{"compound": "single Nb adatom at a type-A step edge (square microfacet) of Ni(111)", "method": "transition-state theory on r2SCAN+rVV10 with RPBE's prefactor", "remark": "this method missed its lab check on barriers; the adatom is metastable, as it's lower once it enters or rearranges the surface; the prefactor is assumed, and may be tenfold off; only a scale, as the barrier is under 3 kT", "step-edge exchange rate per path for adatom descent at 25 °C [s⁻¹]": 1.1e+12, "step-edge exchange rate per path for adatom descent at 100 °C [s⁻¹]": 1.4e+12, "step-edge exchange rate per path for adatom descent at 250 °C [s⁻¹]": 1.7e+12, "step-edge exchange rate per path for adatom descent at 400 °C [s⁻¹]": 2e+12}